Computed values

At the DFT (r2SCAN) level, Sm2BiSb (space group R-3m, no. 166) shows a formation energy from the elements of -1.31 eV/atom.
At the r2SCAN+rVV10 level, PbBi3Te6 (space group R-3m, no. 166) shows a formation energy from the elements of -0.25 eV/atom.